Simulation summary

Calculations on Cd7ZnSe8 (space group P3m1) with PET-MAD-S 1.6 (machine-learned potential) yield a B0 of 49 GPa.